monoclinic ZrO2 (P2_1/c), Cl_O–La_Zr pair, ground-state structure at each charge state q
functional: HSE06
remark: its two charges lie on unlike sites or axes; it may have changed its form; not checked against measurements
(+2/0) charge transition level above the VBM at -2% biaxial strain in the (001) plane: 1.029 eV

wurtzite BeO (P6_3mc), F_O–v_O pair, ground-state structure at each charge state q
functional: HSE06
remark: its two charges lie on unlike sites or axes; a charge isn't stable at this strain; not checked against measurements
(+1/0) charge transition level above the VBM at -2% biaxial strain in the (001) plane: 7.262 eV